DFT results

Q: What does r²SCAN give for Hf6ZnAl2 [P-62m]?
A: The volume-normalised absorption cross-section of a small spherical particle in water over 400–700 nm is 17 μm²/μm³ and the volume-normalised absorption cross-section of a small spherical particle in water over 700–1350 nm is 5.0 μm²/μm³.

Q: What does r²SCAN give for Ba2CrH6 [Fm-3m]?
A: The volume-normalised absorption cross-section of a small spherical particle in water over 400–700 nm is 6.7 μm²/μm³ and the volume-normalised absorption cross-section of a small spherical particle in water over 700–1350 nm is 22 μm²/μm³.

Q: What does r²SCAN give for Hf6ZnGa [P4/mmm]?
A: The volume-normalised absorption cross-section of a small spherical particle in water over 400–700 nm is 15 μm²/μm³ and the volume-normalised absorption cross-section of a small spherical particle in water over 700–1350 nm is 3.7 μm²/μm³.

Q: What does r²SCAN give for MoPdPt [No. 47]?
A: The volume-normalised absorption cross-section of a small spherical particle in water over 400–700 nm is 7.3 μm²/μm³ and the volume-normalised absorption cross-section of a small spherical particle in water over 700–1350 nm is 3.3 μm²/μm³.

Q: What does r²SCAN give for Ti2WRu [P4/mmm]?
A: The volume-normalised absorption cross-section of a small spherical particle in water over 400–700 nm is 11 μm²/μm³ and the volume-normalised absorption cross-section of a small spherical particle in water over 700–1350 nm is 5.2 μm²/μm³.

Task: estimate the r²SCAN result for Hf3Bi [No. 63].
Answer: volume-normalised absorption cross-section of a small spherical particle in water over 400–700 nm 12 μm²/μm³ and volume-normalised absorption cross-section of a small spherical particle in water over 700–1350 nm 5.2 μm²/μm³

Task: estimate the r²SCAN result for Sr3Zn4Ge4 [Immm].
Answer: volume-normalised absorption cross-section of a small spherical particle in water over 400–700 nm 11 μm²/μm³ and volume-normalised absorption cross-section of a small spherical particle in water over 700–1350 nm 6.3 μm²/μm³

Q: What does r²SCAN give for Y2NiPd [P21/m]?
A: The volume-normalised absorption cross-section of a small spherical particle in water over 400–700 nm is 19 μm²/μm³ and the volume-normalised absorption cross-section of a small spherical particle in water over 700–1350 nm is 5.9 μm²/μm³.

Q: What does r²SCAN give for FeRhPt2 [No. 123]?
A: The volume-normalised absorption cross-section of a small spherical particle in water over 400–700 nm is 9.0 μm²/μm³ and the volume-normalised absorption cross-section of a small spherical particle in water over 700–1350 nm is 3.0 μm²/μm³.

Q: What does r²SCAN give for Sc4AsPTe2 [No. 10]?
A: The volume-normalised absorption cross-section of a small spherical particle in water over 400–700 nm is 12 μm²/μm³ and the volume-normalised absorption cross-section of a small spherical particle in water over 700–1350 nm is 9.4 μm²/μm³.

Q: What does r2SCAN+rVV10 give for AlSnSe2 [No. 140]?
A: The volume-normalised absorption cross-section of a small spherical particle in water over 400–700 nm is 16 μm²/μm³ and the volume-normalised absorption cross-section of a small spherical particle in water over 700–1350 nm is 7.0 μm²/μm³.

Task: estimate the r²SCAN result for Sr2Mg6Au3 [No. 189].
Answer: volume-normalised absorption cross-section of a small spherical particle in water over 400–700 nm 28 μm²/μm³ and volume-normalised absorption cross-section of a small spherical particle in water over 700–1350 nm 2.7 μm²/μm³

Task: estimate the r²SCAN result for antiperovskite tetramanganese nitride.
Answer: volume-normalised absorption cross-section of a small spherical particle in water over 400–700 nm 14 μm²/μm³ and volume-normalised absorption cross-section of a small spherical particle in water over 700–1350 nm 5.2 μm²/μm³

Q: What does r2SCAN+rVV10 give for Sr5YSe6 [No. 12]?
A: The volume-normalised absorption cross-section of a small spherical particle in water over 400–700 nm is 0.88 μm²/μm³ and the volume-normalised absorption cross-section of a small spherical particle in water over 700–1350 nm is 13 μm²/μm³.

Q: What does r2SCAN+rVV10 give for Bi3AuSe2 [No. 164]?
A: The volume-normalised absorption cross-section of a small spherical particle in water over 400–700 nm is 11 μm²/μm³ and the volume-normalised absorption cross-section of a small spherical particle in water over 700–1350 nm is 3.0 μm²/μm³.

Q: What does r²SCAN give for CaAuGe [No. 62]?
A: The volume-normalised absorption cross-section of a small spherical particle in water over 400–700 nm is 13 μm²/μm³ and the volume-normalised absorption cross-section of a small spherical particle in water over 700–1350 nm is 6.3 μm²/μm³.